DFT results

Crystal, Case, Theory, Remark, Result
gas-phase reaction Hf(NMe2)3(NC4H8) → Hf(NMe2)3 + NC4H8, NC4H8: pyrrolidino, r2SCAN-D4//PBE0-D3(BJ), not checked against measurements, BDE_298 356.3 kJ mol⁻¹
"NH2/NH-terminated amorphous Si3N4 (4.3 NH2/nm², 4.3 NH/nm²)", "reaction N-H* + PH2(tBu) → N-PH(tBu)* + H2 (PH2(tBu) = (tert-butyl)phosphine), supercell area of 1.16 nm²", optB88-vdW//r2SCAN+rVV10, r2SCAN+rVV10 missed its lab check on barriers; its edge-sharing tetrahedra may be unusually reactive; one patch of a glass that a learned potential made; the slab has a lower form, "ETS − EIS, with the adsorbed state as initial state (IS) 2.27 eV; saddle-point energy relative to the isolated reactants 1.64 eV"